1. Sr2CuO2I2 [I4/mmm], -2.4% uniaxial strain along [110]: PBEsol (remark: doubtful) density of states within about 0.2 eV of the Fermi level 0.141 states/eV per atom